* gaseous SnMe(NH2)2, name: diamido(methyl)tin: binary-encounter-Bethe (BEB) theory on Hartree-Fock orbitals with an ωB97M-V threshold (remark: not checked against measurements) Maxwellian electron-impact ionization rate coefficient at Te = 2 eV 6.6e-16 m³/s, Maxwellian electron-impact ionization rate coefficient at Te = 3 eV 3.9e-15 m³/s, Maxwellian electron-impact ionization rate coefficient at Te = 5 eV 2e-14 m³/s, Maxwellian electron-impact ionization rate coefficient at Te = 10 eV 9.3e-14 m³/s
* gaseous LuI3, name: lutetium triiodide: binary-encounter-Bethe (BEB) theory on Hartree-Fock orbitals with an ωB97M-V threshold (remark: not checked against measurements; Hartree-Fock's electronic state may differ from DFT's) Maxwellian electron-impact ionization rate coefficient at Te = 2 eV 8.9e-16 m³/s, Maxwellian electron-impact ionization rate coefficient at Te = 3 eV 6.8e-15 m³/s, Maxwellian electron-impact ionization rate coefficient at Te = 5 eV 3.9e-14 m³/s, Maxwellian electron-impact ionization rate coefficient at Te = 10 eV 1.7e-13 m³/s
* gaseous Mn(OAc)2, name: bis(acetato)manganese: binary-encounter-Bethe (BEB) theory on Hartree-Fock orbitals with an ωB97M-V threshold (remark: not checked against measurements; Hartree-Fock's electronic state may differ from DFT's) Maxwellian electron-impact ionization rate coefficient at Te = 2 eV 1.6e-16 m³/s, Maxwellian electron-impact ionization rate coefficient at Te = 3 eV 1.6e-15 m³/s, Maxwellian electron-impact ionization rate coefficient at Te = 5 eV 1.3e-14 m³/s, Maxwellian electron-impact ionization rate coefficient at Te = 10 eV 8.5e-14 m³/s
* gaseous BMe3(AsH3), name: (arsine)trimethylboron: binary-encounter-Bethe (BEB) theory on Hartree-Fock orbitals with an ωB97M-V threshold (remark: not checked against measurements) Maxwellian electron-impact ionization rate coefficient at Te = 2 eV 3e-16 m³/s, Maxwellian electron-impact ionization rate coefficient at Te = 3 eV 2.8e-15 m³/s, Maxwellian electron-impact ionization rate coefficient at Te = 5 eV 2e-14 m³/s, Maxwellian electron-impact ionization rate coefficient at Te = 10 eV 1.1e-13 m³/s
* gaseous Mg(NMe2)2, name: bis(dimethylamido)magnesium: binary-encounter-Bethe (BEB) theory on Hartree-Fock orbitals with an ωB97M-V threshold (remark: not checked against measurements) Maxwellian electron-impact ionization rate coefficient at Te = 2 eV 1.3e-15 m³/s, Maxwellian electron-impact ionization rate coefficient at Te = 3 eV 6.8e-15 m³/s, Maxwellian electron-impact ionization rate coefficient at Te = 5 eV 3.3e-14 m³/s, Maxwellian electron-impact ionization rate coefficient at Te = 10 eV 1.5e-13 m³/s
* gaseous Ir(O2CH)3, name: tris(formato)iridium: binary-encounter-Bethe (BEB) theory on Hartree-Fock orbitals with an ωB97M-V threshold (remark: not checked against measurements; Hartree-Fock's electronic state may differ from DFT's) Maxwellian electron-impact ionization rate coefficient at Te = 2 eV 2.3e-16 m³/s, Maxwellian electron-impact ionization rate coefficient at Te = 3 eV 2e-15 m³/s, Maxwellian electron-impact ionization rate coefficient at Te = 5 eV 1.5e-14 m³/s, Maxwellian electron-impact ionization rate coefficient at Te = 10 eV 9.4e-14 m³/s
* gaseous PtOCl2, name: dichlorooxoplatinum: binary-encounter-Bethe (BEB) theory on Hartree-Fock orbitals with an ωB97M-V threshold (remark: not checked against measurements; its ionization threshold is unsure; Hartree-Fock's electronic state may differ from DFT's; a ground state's spin is unsure) Maxwellian electron-impact ionization rate coefficient at Te = 2 eV 1.4e-16 m³/s, Maxwellian electron-impact ionization rate coefficient at Te = 3 eV 1.5e-15 m³/s, Maxwellian electron-impact ionization rate coefficient at Te = 5 eV 1.2e-14 m³/s, Maxwellian electron-impact ionization rate coefficient at Te = 10 eV 7.1e-14 m³/s
* gaseous ZrF4(OH2), name: aquatetrafluorozirconium: binary-encounter-Bethe (BEB) theory on Hartree-Fock orbitals with an ωB97M-V threshold (remark: not checked against measurements; its ionization threshold is unsure; Hartree-Fock's electronic state may differ from DFT's) Maxwellian electron-impact ionization rate coefficient at Te = 2 eV 1.5e-17 m³/s, Maxwellian electron-impact ionization rate coefficient at Te = 3 eV 2.9e-16 m³/s, Maxwellian electron-impact ionization rate coefficient at Te = 5 eV 3.8e-15 m³/s, Maxwellian electron-impact ionization rate coefficient at Te = 10 eV 3.4e-14 m³/s